With r2SCAN, we obtain for InTiTaO6 (P-31c) a principal component of the electric field gradient at the oxygen site of 4.67 ×10²¹ V/m², an EFG asymmetry parameter η at the O site of 0.42, an O quadrupolar coupling constant CQ (absolute value) of 2.89 MHz and a highest-frequency O NQR line of 0.840 MHz.
Calculations on SmCoSb2 (P4/nmm) with r2SCAN (remark: metallic, and in good metals electrons carry most of the heat) yield an electronic contribution to the thermal conductivity (WF law, PBEsol, 300 K) of 19 W/m-K, a bulk/shear modulus ratio of 1.78, a longitudinal sound velocity of 4.04 km s⁻¹, a vt of 2.29 km s⁻¹, an average speed of sound of 2.54 km s⁻¹, a ΘD of 266 K and a minimum lattice contribution to the thermal conductivity of 0.59 W/m-K.